Calculations on zinc blende ZnO doped with 16.7% Co on the cation sites (fully relaxed, single Zn40Co8O48 SQS) with r2SCAN+rVV10 (remark: an electronic state is unsure) yield an effective coordination number of Zn of 4.0, an average bond distance of Zn to its bonded neighbors of 1.965 Å, an effective coordination number of Co of 4.0, an average bond distance of Co to its bonded neighbors of 1.967 Å, an effective coordination number of O of 4.0 and an average bond distance of O to its bonded neighbors of 1.965 Å.